Simulation summary

At the HSE06 on r2SCAN geometries level, an In atom (bonded to 4 O and 1 H; to 4 O without the defect; 1.92 Å from the defect) at interstitial H (charge -1; as H on metal; nearest metals In at 1.8 Å, In at 1.9 Å, Zn at 2.6 Å, Ga at 2.8 Å and In at 3.4 Å) in amorphous InGaZnO4 with a low mass density of 5.24 g cm⁻³ (remark: such values missed their lab check, which had only other elements; a learned potential made the glass; usually not the lowest form at this charge; includes a lasting rearrangement of the glass) shows a quadrupole coupling C_Q of ¹¹⁵In of 214 MHz.